Computed values

At the r²SCAN shifted to the HSE06 gap level, Ba3TiO5 (I4/mcm) shows a direct absorption onset at α = 1 μm⁻¹ of 4.88 eV, a theoretical onset energy in excess of the band gap E_g of 0.71 eV, a direct absorption onset at α = 10 μm⁻¹ of 5.48 eV, an α_direct at λ = 589 nm of 0.00 per μm and a theoretical maximum power conversion efficiency of a 0.5 μm thick solar cell from direct absorption of 0.0 %. At the r²SCAN shifted to the HSE06 gap level, CsKCeF6 (P-31c) shows a direct absorption onset at α = 1 μm⁻¹ of 5.79 eV, a theoretical onset energy in excess of the band gap E_g of 0.26 eV, a direct absorption onset at α = 10 μm⁻¹ of 6.03 eV, an α_direct at λ = 589 nm of 0.00 per μm and a theoretical maximum power conversion efficiency of a 0.5 μm thick solar cell from direct absorption of 0.0 %.